Calculated properties

According to HSE, the Nb-Ba pair (Nb_{Hf}–Ba_{Hf}) in baddeleyite-type HfO2 (-2 charge state, S = 1/2, symmetry close to C1) has a total spin population on the Ba atoms of 0.00 electrons, a total spin population on the Hf atoms of 0.04 electrons, a total spin population on the Nb atoms of 0.76 electrons and a total spin population on the O atoms of 0.20 electrons.